Calculated properties

formula & case & functional & remark & surface energy [J/m^2] & lab value \\
\hline
MoSi2-type OsAl$_2$ & (105) surface & r2SCAN & - & 2.31 & - \\
6H-SiC & (20$\bar{2}$3) surface & r2SCAN & may be polar & 3.57 & SiC (phase not stated): mean surface energy = 2.8 J/m² (ceramic) \\